Relaxed structures from a DFT study of MoH2(EtCp)2 adsorbed on Mo(110) precovered with 9.1 CO per nm²

They can include metastable forms and reference structures, such as a clean host or a free molecule. Learned potentials proposed many of the starting structures, and made any amorphous part.

A slab (C30H20Mo101O16), relaxed in rev-vdW-DF2 with the first 50 atoms held:
167
Lattice="13.6343 0 0 -4.5448 12.8545 0 0 0 27.5" pbc="T T F"
Mo 0 0 6
Mo 2.727 0 6
Mo 5.454 0 6
Mo 8.181 0 6
Mo 10.907 0 6
Mo -0.909 2.571 6
Mo 1.818 2.571 6
Mo 4.545 2.571 6
Mo 7.272 2.571 6
Mo 9.998 2.571 6
Mo -1.818 5.142 6
Mo 0.909 5.142 6
Mo 3.636 5.142 6
Mo 6.363 5.142 6
Mo 9.089 5.142 6
Mo -2.727 7.713 6
Mo 0 7.713 6
Mo 2.727 7.713 6
Mo 5.454 7.713 6
Mo 8.181 7.713 6
Mo -3.636 10.284 6
Mo -0.909 10.284 6
Mo 1.818 10.284 6
Mo 4.545 10.284 6
Mo 7.272 10.284 6
Mo 0.909 1.286 8.226
Mo 3.636 1.286 8.226
Mo 6.363 1.286 8.226
Mo 9.089 1.286 8.226
Mo 11.816 1.286 8.226
Mo 0 3.856 8.226
Mo 2.727 3.856 8.226
Mo 5.454 3.856 8.226
Mo 8.181 3.856 8.226
Mo 10.907 3.856 8.226
Mo -0.909 6.427 8.226
Mo 1.818 6.427 8.226
Mo 4.545 6.427 8.226
Mo 7.272 6.427 8.226
Mo 9.999 6.427 8.226
Mo -1.818 8.998 8.226
Mo 0.909 8.998 8.226
Mo 3.636 8.998 8.226
Mo 6.363 8.998 8.226
Mo 9.089 8.998 8.226
Mo -2.727 11.569 8.226
Mo 0 11.569 8.226
Mo 2.727 11.569 8.226
Mo 5.454 11.569 8.226
Mo 8.181 11.569 8.226
Mo 0.002 0.018 10.438
Mo 10.916 0.006 10.435
Mo 1.817 2.568 10.432
Mo 4.553 2.562 10.425
Mo 7.279 2.567 10.429
Mo 10.002 2.564 10.446
Mo 3.634 5.138 10.432
Mo 9.085 5.127 10.445
Mo 0.905 5.157 10.441
Mo -2.723 7.705 10.433
Mo -0.003 7.716 10.445
Mo 5.431 7.712 10.431
Mo 8.173 7.698 10.445
Mo 4.542 10.269 10.438
Mo 7.308 10.329 10.366
Mo 0.91 12.847 10.434
Mo -0.903 2.571 10.451
Mo 11.81 5.131 10.453
Mo 6.364 5.157 10.472
Mo 2.709 7.715 10.5
Mo -3.608 10.295 10.453
Mo -0.889 10.266 10.486
Mo 1.83 10.292 10.5
Mo -1.826 12.837 10.456
Mo 3.631 12.837 10.459
Mo 6.4 9.05 12.519
Mo 5.426 3.817 12.637
Mo 4.486 6.412 12.64
Mo 7.213 6.371 12.644
Mo 2.708 11.528 12.629
Mo 5.465 11.567 12.646
Mo 0.931 1.227 12.665
Mo 6.353 1.238 12.659
Mo 9.063 1.244 12.681
Mo 3.627 1.282 12.661
Mo 11.825 1.275 12.683
Mo 8.16 3.821 12.681
Mo 10.884 3.823 12.683
Mo 0.007 3.864 12.678
Mo 2.708 3.878 12.658
Mo -0.973 6.415 12.65
Mo 9.958 6.425 12.675
Mo 1.837 6.519 12.673
Mo -1.852 8.997 12.665
Mo 9.091 8.991 12.658
Mo -2.689 11.528 12.666
Mo 8.192 11.537 12.668
Mo -0.015 11.632 12.671
Mo 0.871 9.018 12.78
Mo 3.685 8.97 12.794
C 5.768 7.798 13.853
C 8.19 1.741 14.448
C 2.783 1.757 14.436
C 4.494 4.229 14.4
C 7.242 4.345 14.418
C 9.997 4.36 14.436
C 1.768 4.488 14.351
C 9.052 7.013 14.383
C 8.15 9.563 14.362
C 4.617 11.965 14.422
C 0.139 1.442 14.518
C 5.5 1.386 14.489
C 10.971 1.767 14.459
C -0.868 4.125 14.489
C -1.786 6.668 14.5
O 5.759 6.714 14.511
H -1.304 8.687 14.452
H 0.427 11.542 14.508
C 7.461 12.084 14.477
C 2.837 7.433 14.737
C 1.354 7.608 14.689
C 2.413 9.737 14.667
Mo -0.893 10.333 14.84
C 1.089 9.076 14.887
C 3.46 8.753 14.966
H 2.51 10.758 15.057
H 0.713 6.912 15.234
H 3.266 6.579 15.27
H -3.469 12.002 15.409
O 4.331 4.406 15.544
O 1.631 4.725 15.495
O 8.741 7.07 15.512
O 7.806 9.581 15.486
O 4.297 12.039 15.549
O 5.329 1.435 15.643
O 2.64 1.937 15.585
O 8.043 1.856 15.6
O 10.795 1.86 15.607
O -1.03 4.143 15.641
O 7.062 4.525 15.555
O 9.822 4.473 15.583
O 7.285 12.177 15.627
O -0.024 1.486 15.669
O -1.976 6.735 15.652
H 0.624 9.322 15.88
H 10.054 9.322 15.898
H 5.124 9.79 15.899
C -2.709 11.4 15.906
C 4.444 8.954 16.106
H 5.067 8.056 16.206
C -2.784 10.001 16.173
H 3.378 0.067 16.481
C -1.512 11.893 16.503
C -1.636 9.639 16.934
H 1.701 12.085 16.856
C -0.851 10.814 17.169
H -1.421 8.637 17.303
C 3.713 9.194 17.433
H 3.161 10.142 17.416
H 3.012 8.374 17.658
C 1.265 12.084 17.866
H 5.283 0.184 17.993
H 0.896 9.945 18.047
C 0.335 10.894 18.087
H 4.442 9.246 18.253
H 2.092 12.062 18.588
H -0.074 10.94 19.113

A slab (C30H20Mo101O16), relaxed in rev-vdW-DF2 with the first 50 atoms held:
167
Lattice="13.6343 0 0 -4.5448 12.8545 0 0 0 27.5" pbc="T T F"
Mo 0 0 6
Mo 2.727 0 6
Mo 5.454 0 6
Mo 8.181 0 6
Mo 10.907 0 6
Mo -0.909 2.571 6
Mo 1.818 2.571 6
Mo 4.545 2.571 6
Mo 7.272 2.571 6
Mo 9.998 2.571 6
Mo -1.818 5.142 6
Mo 0.909 5.142 6
Mo 3.636 5.142 6
Mo 6.363 5.142 6
Mo 9.089 5.142 6
Mo -2.727 7.713 6
Mo 0 7.713 6
Mo 2.727 7.713 6
Mo 5.454 7.713 6
Mo 8.181 7.713 6
Mo -3.636 10.284 6
Mo -0.909 10.284 6
Mo 1.818 10.284 6
Mo 4.545 10.284 6
Mo 7.272 10.284 6
Mo 0.909 1.286 8.226
Mo 3.636 1.286 8.226
Mo 6.363 1.286 8.226
Mo 9.089 1.286 8.226
Mo 11.816 1.286 8.226
Mo 0 3.856 8.226
Mo 2.727 3.856 8.226
Mo 5.454 3.856 8.226
Mo 8.181 3.856 8.226
Mo 10.907 3.856 8.226
Mo -0.909 6.427 8.226
Mo 1.818 6.427 8.226
Mo 4.545 6.427 8.226
Mo 7.272 6.427 8.226
Mo 9.999 6.427 8.226
Mo -1.818 8.998 8.226
Mo 0.909 8.998 8.226
Mo 3.636 8.998 8.226
Mo 6.363 8.998 8.226
Mo 9.089 8.998 8.226
Mo -2.727 11.569 8.226
Mo 0 11.569 8.226
Mo 2.727 11.569 8.226
Mo 5.454 11.569 8.226
Mo 8.181 11.569 8.226
Mo 5.467 0.006 10.438
Mo 13.622 0.022 10.431
Mo 4.566 2.553 10.42
Mo 9.992 2.579 10.444
Mo 12.706 2.591 10.448
Mo 0.909 5.14 10.443
Mo 6.383 5.138 10.446
Mo 9.114 5.155 10.421
Mo 5.406 7.678 10.409
Mo 8.198 7.742 10.438
Mo -0.904 10.27 10.437
Mo 1.808 10.277 10.428
Mo 4.534 10.286 10.442
Mo 7.25 10.31 10.431
Mo -1.806 12.841 10.442
Mo 8.185 0.003 10.514
Mo 10.897 0.004 10.454
Mo 1.802 2.554 10.454
Mo 7.274 2.572 10.482
Mo 3.639 5.135 10.45
Mo 11.809 5.157 10.457
Mo -2.716 7.725 10.45
Mo -0.014 7.707 10.463
Mo 2.707 7.706 10.452
Mo -3.624 10.299 10.477
Mo 6.336 9.025 12.538
Mo -2.728 11.615 12.548
Mo 0.914 1.268 12.584
Mo 9.097 1.269 12.634
Mo 5.451 3.763 12.582
Mo 4.594 6.437 12.649
Mo 7.266 6.423 12.572
Mo 2.725 11.574 12.598
Mo 8.145 11.596 12.606
Mo 3.631 1.199 12.65
Mo 11.837 1.29 12.666
Mo 2.754 3.818 12.668
Mo 10.874 3.842 12.696
Mo -0.001 3.858 12.68
Mo 8.21 3.906 12.671
Mo -0.888 6.413 12.711
Mo 1.851 6.404 12.681
Mo 9.966 6.439 12.748
Mo 0.937 8.992 12.7
Mo 3.635 8.979 12.66
Mo 9.108 9.039 12.673
Mo 0.01 11.545 12.653
Mo -1.802 9.001 12.773
Mo 6.503 1.233 12.919
Mo 5.384 11.609 12.901
C 7.338 10.011 13.902
C 6.535 4.83 14.062
C 12.766 0.493 14.292
C 2.828 5.77 14.349
O 6.085 6.068 14.318
C 8.89 7.353 14.273
C 4.635 8.436 14.331
C -2.51 10.103 14.335
H 5.785 2.203 14.423
C 0.717 3.037 14.383
C 3.469 3.06 14.389
C -0.09 5.671 14.443
C 1.777 8.381 14.44
C 3.53 0.3 14.459
C 11.43 3.051 14.465
H 8.825 3.477 14.453
C 10.629 5.65 14.512
C -1.166 8.133 14.529
O 8.412 10.349 14.492
C 0.426 10.733 14.469
C 9.562 0.35 14.711
C 8.134 0.901 14.732
C 3.588 11.362 14.742
C 2.694 12.572 14.688
Mo 7.142 3.22 15.091
C 4.962 11.779 15.054
H 10.33 0.943 15.21
H 3.198 10.463 15.224
H 1.816 12.554 15.339
O 13.085 0.246 15.4
O 8.56 7.562 15.391
O 4.958 8.24 15.443
O -2.738 10.56 15.39
O 0.877 2.719 15.498
O 3.627 2.929 15.543
O 3.14 5.686 15.48
O 3.44 0.092 15.607
O 11.517 2.831 15.616
O 0.11 5.524 15.586
O 1.984 8.262 15.588
O 0.518 10.625 15.631
H 8.083 1.477 15.684
O 10.75 5.53 15.669
O -1.04 8.011 15.682
H 6.253 10.248 15.907
C 5.756 11.181 16.206
H 7.448 5.881 16.409
H 4.985 4.761 16.492
H 6.558 11.887 16.47
C 5.918 4.263 16.735
C 7.223 4.857 16.692
C 8.167 3.876 17.108
C 6.067 2.923 17.194
H 9.243 4.022 17.176
H 4.201 10.024 17.221
H 5.259 2.208 17.337
H 10.082 1.595 17.409
C 4.889 10.856 17.429
C 7.448 2.691 17.47
H 7.717 0.564 17.588
H 4.292 11.715 17.76
C 8.016 1.473 18.139
H 5.535 10.548 18.264
C 9.527 1.519 18.355
H 9.871 0.616 18.875
H 9.809 2.385 18.971
H 7.504 1.386 19.114

A slab (C30H20Mo101O16), relaxed in rev-vdW-DF2 with the first 50 atoms held:
167
Lattice="13.6343 0 0 -4.5448 12.8545 0 0 0 27.5" pbc="T T F"
Mo 0 0 6
Mo 2.727 0 6
Mo 5.454 0 6
Mo 8.181 0 6
Mo 10.907 0 6
Mo -0.909 2.571 6
Mo 1.818 2.571 6
Mo 4.545 2.571 6
Mo 7.272 2.571 6
Mo 9.998 2.571 6
Mo -1.818 5.142 6
Mo 0.909 5.142 6
Mo 3.636 5.142 6
Mo 6.363 5.142 6
Mo 9.089 5.142 6
Mo -2.727 7.713 6
Mo 0 7.713 6
Mo 2.727 7.713 6
Mo 5.454 7.713 6
Mo 8.181 7.713 6
Mo -3.636 10.284 6
Mo -0.909 10.284 6
Mo 1.818 10.284 6
Mo 4.545 10.284 6
Mo 7.272 10.284 6
Mo 0.909 1.286 8.226
Mo 3.636 1.286 8.226
Mo 6.363 1.286 8.226
Mo 9.089 1.286 8.226
Mo 11.816 1.286 8.226
Mo 0 3.856 8.226
Mo 2.727 3.856 8.226
Mo 5.454 3.856 8.226
Mo 8.181 3.856 8.226
Mo 10.907 3.856 8.226
Mo -0.909 6.427 8.226
Mo 1.818 6.427 8.226
Mo 4.545 6.427 8.226
Mo 7.272 6.427 8.226
Mo 9.999 6.427 8.226
Mo -1.818 8.998 8.226
Mo 0.909 8.998 8.226
Mo 3.636 8.998 8.226
Mo 6.363 8.998 8.226
Mo 9.089 8.998 8.226
Mo -2.727 11.569 8.226
Mo 0 11.569 8.226
Mo 2.727 11.569 8.226
Mo 5.454 11.569 8.226
Mo 8.181 11.569 8.226
Mo 0.043 0.012 10.441
Mo 10.923 0.025 10.43
Mo 1.814 2.541 10.433
Mo 4.555 2.544 10.44
Mo 7.276 2.578 10.44
Mo 9.972 2.593 10.433
Mo 0.889 5.126 10.444
Mo 3.608 5.09 10.394
Mo 11.777 5.146 10.427
Mo -2.725 7.717 10.425
Mo 0.004 7.714 10.42
Mo 7.301 10.322 10.413
Mo -1.79 12.834 10.45
Mo 0.925 12.832 10.444
Mo 3.641 12.84 10.444
Mo 12.694 2.592 10.454
Mo 9.087 5.139 10.469
Mo 6.35 5.158 10.457
Mo 2.696 7.697 10.501
Mo 5.435 7.727 10.466
Mo 8.174 7.703 10.464
Mo -3.599 10.295 10.454
Mo -0.882 10.276 10.507
Mo 1.843 10.26 10.496
Mo 4.544 10.266 10.454
Mo 0.922 1.318 12.544
Mo 3.662 1.272 12.641
Mo 9.091 1.299 12.644
Mo 11.818 1.325 12.576
Mo -0.017 3.886 12.593
Mo 4.329 6.18 12.576
Mo -0.967 6.411 12.61
Mo 7.237 6.502 12.616
Mo 6.492 9.227 12.604
Mo 6.393 1.279 12.694
Mo 2.647 3.821 12.687
Mo 5.438 3.818 12.688
Mo 8.156 3.895 12.692
Mo 1.74 6.512 12.702
Mo 10.006 6.467 12.688
Mo -1.794 8.948 12.687
Mo 9.148 9.039 12.65
Mo 2.713 11.524 12.714
Mo 0.029 11.57 12.7
Mo 5.466 11.598 12.687
Mo 8.216 11.668 12.684
Mo 10.896 3.854 12.781
Mo 3.763 8.889 12.824
Mo 0.84 8.998 12.782
Mo -2.7 11.591 12.752
C 5.442 7.614 13.458
H -2.684 9.939 14.054
C 12.138 3.016 14.241
C 1.604 4.412 14.317
C 4.497 4.504 14.346
O 6.48 7.714 14.261
H -1.084 11.834 14.277
C 1.771 12.438 14.306
C 7.262 12.428 14.32
C -3.603 12.53 14.298
C 7.333 4.607 14.406
C 9.254 7.112 14.443
C 8.324 9.773 14.36
C 2.972 1.821 14.466
C 5.775 2.094 14.464
C 4.655 11.865 14.503
C 8.694 1.799 14.577
C 10.062 4.396 14.553
C -1.42 6.346 14.587
C 2.833 7.377 14.712
C 1.377 7.636 14.694
C 2.575 9.707 14.713
C 1.195 9.125 14.877
Mo -1.003 10.118 14.879
C 3.541 8.647 14.976
H 3.227 6.495 15.22
H 2.753 10.646 15.223
O 0.707 0.182 15.341
O 12.507 2.771 15.337
H 0.723 6.985 15.271
O 1.289 4.628 15.432
O 7.101 12.753 15.437
O 4.31 4.741 15.487
O 7.105 4.902 15.513
O 8.011 9.893 15.489
O 1.573 12.454 15.479
O 2.754 1.96 15.603
O 5.661 2.235 15.618
O 8.983 7.229 15.575
O 8.585 1.941 15.723
O 9.899 4.509 15.699
O -1.52 6.277 15.744
O 4.441 11.914 15.652
H 0.833 9.388 15.886
H 5.31 9.504 15.891
H 5.112 7.768 16.129
C 4.565 8.72 16.091
H -3.713 10.876 16.176
H 10.693 8.307 16.411
C -2.724 10.539 16.452
C -2.324 9.179 16.594
C -1.644 11.373 16.855
H -1.655 12.461 16.863
C -0.996 9.181 17.088
H -0.418 8.292 17.341
C -0.578 10.546 17.298
H 1.547 10.89 17.304
C 3.904 8.974 17.451
H 3.479 9.985 17.506
H 5.065 0.292 17.696
H 3.107 8.241 17.654
C 0.684 10.988 17.981
H 4.653 8.883 18.25
C 0.634 12.42 18.511
H 0.873 10.279 18.807
H 1.57 12.66 19.033
H -0.197 12.552 19.219

A slab (C30H20Mo101O16), relaxed in rev-vdW-DF2 with the first 50 atoms held:
167
Lattice="13.6343 0 0 -4.5448 12.8545 0 0 0 27.5" pbc="T T F"
Mo 0 0 6
Mo 2.727 0 6
Mo 5.454 0 6
Mo 8.181 0 6
Mo 10.907 0 6
Mo -0.909 2.571 6
Mo 1.818 2.571 6
Mo 4.545 2.571 6
Mo 7.272 2.571 6
Mo 9.998 2.571 6
Mo -1.818 5.142 6
Mo 0.909 5.142 6
Mo 3.636 5.142 6
Mo 6.363 5.142 6
Mo 9.089 5.142 6
Mo -2.727 7.713 6
Mo 0 7.713 6
Mo 2.727 7.713 6
Mo 5.454 7.713 6
Mo 8.181 7.713 6
Mo -3.636 10.284 6
Mo -0.909 10.284 6
Mo 1.818 10.284 6
Mo 4.545 10.284 6
Mo 7.272 10.284 6
Mo 0.909 1.286 8.226
Mo 3.636 1.286 8.226
Mo 6.363 1.286 8.226
Mo 9.089 1.286 8.226
Mo 11.816 1.286 8.226
Mo 0 3.856 8.226
Mo 2.727 3.856 8.226
Mo 5.454 3.856 8.226
Mo 8.181 3.856 8.226
Mo 10.907 3.856 8.226
Mo -0.909 6.427 8.226
Mo 1.818 6.427 8.226
Mo 4.545 6.427 8.226
Mo 7.272 6.427 8.226
Mo 9.999 6.427 8.226
Mo -1.818 8.998 8.226
Mo 0.909 8.998 8.226
Mo 3.636 8.998 8.226
Mo 6.363 8.998 8.226
Mo 9.089 8.998 8.226
Mo -2.727 11.569 8.226
Mo 0 11.569 8.226
Mo 2.727 11.569 8.226
Mo 5.454 11.569 8.226
Mo 8.181 11.569 8.226
Mo 5.457 0.001 10.444
Mo 10.897 0.013 10.418
Mo -0.911 2.601 10.438
Mo 1.84 2.553 10.416
Mo 4.55 2.564 10.445
Mo 7.28 2.583 10.444
Mo 9.992 2.571 10.442
Mo 0.896 5.128 10.442
Mo 3.632 5.129 10.399
Mo 11.801 5.145 10.421
Mo -2.71 7.716 10.433
Mo 0.009 7.723 10.447
Mo -3.608 10.294 10.442
Mo 4.528 10.264 10.447
Mo 3.637 12.843 10.432
Mo 9.062 12.846 10.429
Mo 9.105 5.13 10.455
Mo 6.363 5.165 10.46
Mo 2.7 7.71 10.5
Mo 5.44 7.735 10.479
Mo 8.19 7.705 10.459
Mo -0.896 10.267 10.501
Mo 1.815 10.271 10.479
Mo 7.277 10.289 10.466
Mo -1.808 12.853 10.466
Mo 0.871 1.297 12.579
Mo -0.012 3.871 12.588
Mo 2.685 3.858 12.649
Mo -0.919 6.434 12.63
Mo 7.376 6.448 12.6
Mo 1.814 6.452 12.639
Mo 9.131 9.035 12.641
Mo 5.45 11.521 12.641
Mo -2.758 11.64 12.648
Mo 0.004 11.563 12.637
Mo 8.181 11.576 12.602
Mo 11.774 1.247 12.698
Mo 3.623 1.261 12.69
Mo 6.389 1.296 12.666
Mo 9.107 1.302 12.663
Mo 5.409 3.832 12.677
Mo 8.175 3.875 12.696
Mo 10.922 3.855 12.737
Mo 4.483 6.432 12.679
Mo 10.076 6.46 12.685
Mo -1.806 8.99 12.655
Mo 6.341 9.017 12.659
Mo 2.753 11.598 12.661
Mo 3.608 9.028 12.768
Mo 0.891 8.98 12.915
C 5.77 7.174 13.92
H -2.754 10.032 14.006
H 0.46 10.556 14.148
C 12.021 3.095 14.335
C 8.314 9.857 14.304
C -1.186 12.505 14.29
C 1.681 4.195 14.361
C 4.413 4.321 14.377
C 7.33 4.582 14.401
C 9.412 7.208 14.442
C 2.128 12.49 14.39
C 11.844 0.301 14.49
C 5.893 2.086 14.472
C 10.058 4.51 14.472
O 6.729 7.668 14.543
C 0.892 1.283 14.618
C 8.877 1.737 14.646
C -1.395 6.57 14.599
C 3.001 7.177 14.619
C 4.914 11.554 14.588
O 3.476 0.843 14.742
C 1.511 7.324 14.72
C 3.597 8.512 14.949
C 2.491 9.458 14.913
Mo -1.275 10.628 14.914
C 1.253 8.708 15.076
H 3.413 6.346 15.196
H 0.929 6.553 15.222
O 8.008 10.101 15.415
H 2.593 10.434 15.372
O 12.325 3.042 15.469
O 1.338 4.344 15.475
O 4.249 4.516 15.526
O 7.091 4.889 15.504
O 11.901 0.028 15.623
O 5.793 2.234 15.623
O 9.899 4.635 15.621
O 9.219 7.339 15.589
O 1.985 12.523 15.559
O 4.728 11.565 15.737
O 0.891 1.312 15.771
O 8.828 1.87 15.793
O -1.51 6.587 15.758
H 0.546 8.958 15.858
H 5.382 9.275 15.982
C 4.574 8.545 16.123
H 5.051 7.557 16.194
H -3.792 11.688 16.256
H 10.199 9.003 16.392
C -2.872 11.174 16.518
C -2.69 9.763 16.599
C -1.651 11.792 16.93
H 3.066 0.008 16.991
C -1.364 9.523 17.039
H -0.945 8.535 17.223
H 1.443 10.771 17.21
C -0.711 10.777 17.274
C 3.862 8.82 17.454
H 3.493 9.852 17.509
H 3.014 8.132 17.606
H 5.334 0.294 17.745
C 0.632 10.976 17.924
H 4.567 8.672 18.284
C 0.829 12.37 18.518
H 0.732 10.21 18.713
H 1.815 12.439 18.999
H 0.062 12.588 19.276

A slab (C30H20Mo101O16, net moment 0.8 μB), relaxed in rev-vdW-DF2 with the first 50 atoms held:
167
Lattice="13.6343 0 0 -4.5448 12.8545 0 0 0 27.5" pbc="T T F"
Mo 0 0 6
Mo 2.727 0 6
Mo 5.454 0 6
Mo 8.181 0 6
Mo 10.907 0 6
Mo -0.909 2.571 6
Mo 1.818 2.571 6
Mo 4.545 2.571 6
Mo 7.272 2.571 6
Mo 9.998 2.571 6
Mo -1.818 5.142 6
Mo 0.909 5.142 6
Mo 3.636 5.142 6
Mo 6.363 5.142 6
Mo 9.089 5.142 6
Mo -2.727 7.713 6
Mo 0 7.713 6
Mo 2.727 7.713 6
Mo 5.454 7.713 6
Mo 8.181 7.713 6
Mo -3.636 10.284 6
Mo -0.909 10.284 6
Mo 1.818 10.284 6
Mo 4.545 10.284 6
Mo 7.272 10.284 6
Mo 0.909 1.286 8.226
Mo 3.636 1.286 8.226
Mo 6.363 1.286 8.226
Mo 9.089 1.286 8.226
Mo 11.816 1.286 8.226
Mo 0 3.856 8.226
Mo 2.727 3.856 8.226
Mo 5.454 3.856 8.226
Mo 8.181 3.856 8.226
Mo 10.907 3.856 8.226
Mo -0.909 6.427 8.226
Mo 1.818 6.427 8.226
Mo 4.545 6.427 8.226
Mo 7.272 6.427 8.226
Mo 9.999 6.427 8.226
Mo -1.818 8.998 8.226
Mo 0.909 8.998 8.226
Mo 3.636 8.998 8.226
Mo 6.363 8.998 8.226
Mo 9.089 8.998 8.226
Mo -2.727 11.569 8.226
Mo 0 11.569 8.226
Mo 2.727 11.569 8.226
Mo 5.454 11.569 8.226
Mo 8.181 11.569 8.226
Mo 5.447 0.009 10.439
Mo 8.159 0.01 10.448
Mo 7.279 2.571 10.441
Mo -1.814 5.139 10.433
Mo 3.649 5.119 10.429
Mo 0.929 5.172 10.431
Mo 6.388 5.159 10.433
Mo -2.721 7.699 10.437
Mo -0.016 7.733 10.423
Mo 5.438 7.689 10.398
Mo -0.911 10.284 10.439
Mo 1.804 10.3 10.438
Mo 7.292 10.32 10.411
Mo -1.805 12.841 10.439
Mo 0.017 0.022 10.478
Mo 1.816 2.554 10.468
Mo 4.552 2.567 10.464
Mo 9.998 2.571 10.456
Mo 12.706 2.586 10.454
Mo 9.111 5.128 10.452
Mo 2.722 7.723 10.471
Mo 8.177 7.722 10.508
Mo 4.549 10.276 10.503
Mo 9.997 10.263 10.451
Mo 6.349 12.851 10.458
Mo 0.93 1.283 12.599
Mo -0.906 6.429 12.634
Mo 1.79 6.411 12.591
Mo 4.554 6.412 12.592
Mo 7.257 6.408 12.581
Mo 3.624 8.995 12.587
Mo 9.097 8.986 12.594
Mo 5.44 11.559 12.595
Mo 8.178 11.553 12.614
Mo 3.623 1.257 12.657
Mo 6.377 1.289 12.708
Mo 9.082 1.274 12.69
Mo 11.795 1.274 12.654
Mo -0.02 3.811 12.671
Mo 5.415 3.794 12.687
Mo 2.702 3.906 12.688
Mo 8.158 3.861 12.69
Mo 10.887 3.858 12.718
Mo 10.021 6.414 12.702
Mo -1.821 9.014 12.687
Mo 0.893 8.989 12.685
Mo -2.701 11.588 12.694
Mo -0.013 11.567 12.682
Mo 2.697 11.574 12.694
Mo 6.364 9.004 12.812
C -0.82 2.653 14.082
C 4.481 2.722 14.106
C 5.452 7.766 14.085
C 7.228 10.233 14.141
C 9.86 0.599 14.439
C 7.241 4.431 14.415
C 1.819 4.452 14.41
C 9.121 7.106 14.373
C 1.693 8.216 14.359
C 3.542 10.829 14.37
C -2.481 9.59 14.524
C -3.064 12.521 14.456
C 6.952 0.839 14.604
C 10.216 4.21 14.602
C -1.265 6.652 14.626
C 0.418 11.117 14.624
O 12.469 1.746 14.848
O 3.904 1.943 14.877
O 4.907 7.04 14.911
O 7.732 10.945 14.99
O 2.024 7.902 15.449
O 1.345 0.091 15.535
O 10.114 0.278 15.533
O 1.516 4.651 15.531
O 6.932 4.707 15.512
O 8.768 7.37 15.461
O 3.863 10.528 15.461
O 10.032 4.305 15.747
O -2.743 9.706 15.656
O 7.078 0.708 15.753
O -1.385 6.733 15.779
O 0.569 10.956 15.766
H 3.437 6.017 16.481
H 6.516 7.911 16.811
H 0.931 6.41 17.055
H 4.059 8.494 17.232
C 3.917 5.768 17.421
H 6.281 9.571 17.412
H 3.664 3.536 17.535
C 6.185 8.507 17.671
H -0.817 8.921 17.812
C 4.034 4.458 17.98
C 4.73 8.179 18.044
H 1.698 8.917 17.951
C 0.86 6.252 18.125
H 0.487 4.042 18.271
C 4.545 6.711 18.294
H 6.868 8.295 18.507
H -0.201 10.452 18.465
C -0.294 9.377 18.664
C 0.622 4.999 18.769
C 1.096 8.746 18.856
H 4.443 8.752 18.942
C 0.975 7.275 19.117
C 4.728 4.582 19.215
Mo 2.722 5.744 19.382
C 5.029 5.967 19.415
H -0.918 9.238 19.56
H 1.621 9.23 19.695
H 4.999 3.769 19.881
C 0.599 5.236 20.172
H 5.572 6.381 20.26
C 0.828 6.633 20.386
H 2.835 4.606 20.626
H 3.183 6.478 20.838
H 0.426 4.493 20.944
H 0.854 7.131 21.351
